Computed values

Formula  System  Method  Remark  Change from the bulk in the spacing between cation layers 7 and 8 (counted from the polarization's positive face) [%]
isolated slab with 8 metal-atom layers built from bulk ferroelectric Pca21 Hf0.5Zr0.5O2 in the (011) orientation  polar axis c, Hf and Zr in alternate planes, at -3% biaxial strain, bare, faces named by its polarization as cut  r2SCAN+rVV10  this method missed its lab check; the film left that phase as it relaxed, and what it became depends on the search  -32.8